orthorhombic perovskite SRO, Ni in dilute solid solution by r²SCAN (remark: it replaces Ru; with a chemical potential of -1.27 eV for the replaced atom) -> enthalpy of solution from the pure element -1.85 eV
Ti6Sn2O (P-3m1), dilute Pd solute by r²SCAN (remark: it replaces Sn; with a chemical potential of -1.06 eV for the replaced atom) -> enthalpy of solution from the pure element -0.55 eV
Co21Sc2B6 (Fm-3m), dilute O at the B position (OB) by r²SCAN (remark: with a chemical potential of -0.57 eV for the replaced atom) -> enthalpy of solution from the pure element -0.06 eV
Ti7Ga2O6 (C2/m), Bi in dilute solid solution by r²SCAN (remark: it replaces Ga; with a chemical potential of -0.45 eV for the replaced atom) -> enthalpy of solution from the pure element 1.81 eV
D8m pentatungsten trisilicide, dilute B at the Si position (BSi) by r²SCAN (remark: with a chemical potential of -0.47 eV for the replaced atom) -> enthalpy of solution from the pure element -0.22 eV